According to r2SCAN+rVV10, the trigonal PtSe2(0001)/zinc-blende BeTe(110) interface (remark: this method failed a lab check: work of separation) has an ideal work of separation of 0.229 J/m². According to r2SCAN+rVV10 with HSE06 band edges, R-3m SrCN2(01-12) on Pnnm FeP2(010) has a valence band offset of SrCN2 with respect to FeP2 of -0.806 eV and a conduction band offset of SrCN2 with respect to FeP2 of 1.99 eV. According to r2SCAN+rVV10 with HSE06 band edges, hexagonal MoC(10-10) on a cubic BaSnO3(110) substrate, coincidence cell 2 (remark: this method failed a lab check: a barrier's change between two metals on one substrate) has a Schottky barrier to the conduction band of -0.199 eV and a Schottky barrier to the valence band of 2.78 eV. At the r2SCAN+rVV10 with HSE06 band edges level, a fluorite-type HgF2(111)/orthorhombic InVO4(010) stack, coincidence cell 2 shows a valence band offset of HgF2 with respect to InVO4 of -0.0681 eV and a conduction band offset of HgF2 with respect to InVO4 of -2.23 eV.